DFT results

We ran PBEsol on a neutral Mg monovacancy in MgZn$_{2}$O$_{3}$ [P$\bar{3}$m1, #164] (48-atom host supercell) (remark: doubtful) and found that its net spin magnetic moment per cell is 0.240 Bohr magnetons and its largest on-site spin moment is 0.057 Bohr magnetons.
We ran r2SCAN+rVV10 on a neutral Mg monovacancy (next to 12 Co and 4 Mg) in Mg$_{3}$HfCo$_{8}$ [P3m1, #156] (36-atom host supercell) (remark: doubtful) and found that its net spin magnetic moment per cell is 36.14 Bohr magnetons.
When a neutral Cr monovacancy in TaCrAlC [P$\bar{6}$m2, #187] (32-atom host supercell) is calculated with HSE06 (remark: doubtful), the net spin magnetic moment per cell is 10.69 Bohr magnetons.
When Nb incorporated on the Pb sublattice in rock-salt PbTe (1 of 16 replaced) is calculated with LDA (remark: doubtful: the moment doesn't fit the electron count, so bands are partly filled on this k-mesh), the net spin magnetic moment per cell is 2.622 Bohr magnetons and the largest on-site spin moment is 2.086 Bohr magnetons.
We ran BEEF-vdW on Bi incorporated on the W sublattice in monoclinic ZnWO$_{4}$ (1 of 8 replaced) and found that its net spin magnetic moment per cell is 0.999 Bohr magnetons and its largest on-site spin moment is 0.109 Bohr magnetons.
When Sb incorporated on the Se sublattice in BaYAgSSe$_{2}$ [Cmcm, #63] (1 of 12 replaced) is calculated with PBEsol (remark: doubtful), the net spin magnetic moment per cell is 0.251 Bohr magnetons and the largest on-site spin moment is 0.064 Bohr magnetons.
When a neutral Al vacancy (site 2 of 6) in Al6As5Sb [Pm] (24-atom cell) is calculated with AM05 (remark: doubtful), the net spin magnetic moment per cell is 0.050 Bohr magnetons and the largest on-site spin moment is 0.004 Bohr magnetons.
We ran PBEsol on a neutral O vacancy (site 2 of 4) in Ba2MnAs2O8 [P-1] (26-atom cell) and found that its net spin magnetic moment per cell is 10 Bohr magnetons and its largest on-site spin moment is 4.134 Bohr magnetons.
We ran rev-vdW-DF2 on W substituting for Ga in α-Ga2O3 [R-3c] (1 in 16) and found that its net spin magnetic moment per cell is 2.926 Bohr magnetons and its largest on-site spin moment is 2.130 Bohr magnetons.
When Cl incorporated on the F sublattice (site 1 of 3) in NiBF$_{5}$ [C2/c, #15] (1 of 20 replaced) is calculated with r2SCAN+rVV10 (remark: not the ground state; doubtful: the cell isn't fully relaxed), the net spin magnetic moment per cell is 8 Bohr magnetons and the largest on-site spin moment is 1.768 Bohr magnetons.
We ran r2SCAN+D3(BJ) on a neutral barium vacancy defect (Vac_Ba) in rhombohedral Ba2LaRuO6 [R-3, #148] (calculated in a cell of 30 atoms) (remark: not the ground state) and found that its net spin magnetic moment per cell is 7 Bohr magnetons and its largest on-site spin moment is 1.711 Bohr magnetons.
When a neutral Ca monovacancy (site 2 of 2) in CaF$_{2}$ [P$\bar{6}$2m, #189] (27-atom host supercell) is calculated with r2SCAN+D3(BJ), the net spin magnetic moment per cell is 2 Bohr magnetons and the largest on-site spin moment is 0.316 Bohr magnetons.